Calculated properties

PBEsol ΔSCF on r2SCAN+rVV10 geometries gives a Si atom (in F2Si; bonded to 2 F, and to O and Si of the surface) of reacted SiF2 (turned into F2HOSi (with OH from the slab, on Si)) on α-cristobalite SiO2(101) with 4.9 single silanols per nm² (coverage 0.61 per nm²) (remark: not checked against measurements; other products may be lower) a Si 2p3/2 BE shift from Si with 2 bonded F neighbors in SiF₂ vapor of -1.77 eV.
PBEsol ΔSCF on r2SCAN+rVV10 geometries predicts that a Si atom (in CH3Cl2Si; bonded to C and 2 Cl, and to O of the surface) of reacted SiMeCl3 (split into CH3Cl2Si (on Al and O) and Cl (on Al)) on bare α-Al₂O₃ (0001) substrate (coverage 0.73 per nm²) (remark: not checked against measurements; other products may be lower) has a core-level Si 2p3/2 binding-energy shift (relative to Si bonded to C and 3 Cl in gaseous SiMeCl3) of -1.11 eV.